Simulation summary

Compound	Space group	Theory	Remark	Heat of formation [eV/atom]
Co2Ni2GeSi	P4mm	HSE06 hybrid DFT	doubtful	-0.2
Ga₃Co₄Ge	P4/mmm, no. 123	r2SCAN meta-GGA	doubtful	-0.1